GaV₂O₆ (No. 8) was studied in r²SCAN+U (remark: the magnetic order is undecided), where its largest atomic moment equals 0.69 μB, its magnetisation equals 0.10 T and its lead of parallel spins over the best other order equals 0.0 meV per magnetic atom.

Mn5PtAs2 (P4/nmm) was studied in r²SCAN+rVV10, where its density equals 8.35 g/cm³, its energy above competing phases equals 13 meV/atom, its cohesive energy equals 4.15 eV/atom and its states at Fermi level equals 0.33 per eV per atom.

Within r²SCAN, Ta12CrAl5C6 (P-62m) is found to have a calculated band gap of 0.00 eV.

Within r²SCAN+U, FeRuO₄ (No. 109) is found to have a largest atomic moment of 3.89 μB and a magnetisation of 0.00 T.

Within r²SCAN, SmGdCrNiSi₄ (No. 59) is found to have a shear modulus of 73 GPa and a Young's modulus of 180 GPa.

Within r²SCAN+U, NiCrO₃ (No. 2) is found to have a calculated least direct gap of 0.81 eV.

RhMo₂Te₄ (No. 2) was studied in r²SCAN+rVV10, where its formation energy equals -0.28 eV/atom.

Within r²SCAN, Ti₂W₁₀Re₃Mn (No. 166) is found to have a bulk modulus of 280 GPa.

AlTi₃O₆ (No. 14) was studied in r²SCAN, where its calculated band gap equals 0.00 eV.

Within r²SCAN, ScFe₁₀Co₅Be₃₂ (No. 216) is found to have a calculated band gap of 0.00 eV.

Within r²SCAN+U, ZnFeF₅ (No. 2) is found to have a volume of 12.5 Å³/atom.

Within r²SCAN, LaTaCuSi (No. 141) is found to have a calculated band gap of 0.00 eV.

Within r²SCAN, NiPd4Au6 (C2/m) is found to have a largest atomic moment of 1.00 μB, a magnetisation of 0.00 T, a size of the spin polarisation at Fermi level of 0.00 % and a lead of parallel spins over the best other order of -8.4 meV per magnetic atom.

AlHfVO₆ (No. 13) was studied in r²SCAN, where its volume equals 10.0 Å³/atom.

AuSbS₃ (No. 2) was studied in r²SCAN+rVV10, where its density equals 6.10 g/cm³, its energy above competing phases equals 112 meV/atom, its cohesive energy equals 3.25 eV/atom and its states at Fermi level equals 0.02 per eV per atom.

Mg₆TcO₈ (No. 225) was studied in r²SCAN, where its volume equals 10.1 Å³/atom.